## (10-10)-oriented 180° domain wall in MgTe with the wurtzite structure, zigzag inversion domain boundary of IDB* type, (0001) biaxial strain of -3%
r²SCAN+rVV10 results
average bond length of Mg in the domain interior: 2.759 angstrom
mean Mg bond length at the domain wall: 2.753 angstrom
average bond distance around Mg in the transition state of domain-wall migration: 2.732 angstrom